{"formula": "Nb2PbC", "sg": "P63/mmc", "xc": "DFT (PBEsol)", "elastic stiffness constant C33 [GPa]": 238.8, "elastic stiffness constant C44 [GPa]": 85.12, "Voigt-Reuss-Hill Poisson ratio ν_VRH": 0.287, "speed of sound (longitudinal, polycrystalline) [km/s]": 5.075, "polycrystalline transverse sound velocity [km/s]": 2.772, "θ_D^el [K]": 364.2}
{"formula": "silicon dioxide", "sg": "P6_322, no. 182", "xc": "DFT (PBEsol)", "orientationally averaged electronic relative permittivity ε_r,∞": 2.177, "directionally averaged long-wavelength refractive index": 1.476, "birefringence n_∥ − n_⊥ relative to the optic axis": 0.005, "lowest optical-branch frequency at the BZ center (negative for an imaginary mode) [1/cm]": -25.13, "measured": "SiO2 (quartz, P3121): refractive index 1.55 (average index), size of the birefringence 0.009 (amethyst quartz); SiO2 (α-quartz, P3121): electronic permittivity 2.4"}
{"formula": "Ge6S5Te", "sg": "C2/m, no. 12", "xc": "SevenNet-0 (machine-learned potential)", "remark": "doubtful: it relaxed to a cell whose proportions differ from the given one's by over 8%", "formation enthalpy [eV/atom]": -0.16}
{"formula": "Cd2OTe", "sg": "Pnma, no. 62", "xc": "SevenNet-l3i5 (machine-learned potential)", "average volume per atom [A^3/atom]": 23.9}
{"formula": "Li2Na2STe", "sg": "P4mm, no. 99", "xc": "r2SCAN meta-GGA", "formation enthalpy [eV/atom]": -1.07}
{"formula": "Sc2HfAlC", "sg": "P4/mmm", "xc": "DFT-LDA", "density of electronic states g(E) within roughly 0.2 eV on either side of the Fermi level [states/eV per atom]": 0.376}
{"formula": "Hf2ZrTiN4", "sg": "P-6m2", "xc": "PET-MAD-S 1.6 (machine-learned potential)", "elastic stiffness constant C44 [GPa]": 150.1, "Voigt-Reuss-Hill Poisson ratio ν_VRH": 0.195, "speed of sound (longitudinal, polycrystalline) [km/s]": 6.766, "polycrystalline transverse sound velocity [km/s]": 4.163, "θ_D^el [K]": 612.3}
{"formula": "HfMo2VC4", "sg": "P4/mmm, no. 123", "xc": "PET-MAD-S 1.6 (machine-learned potential)", "lowest optical-branch frequency at the BZ center (negative for an imaginary mode) [1/cm]": -175.6}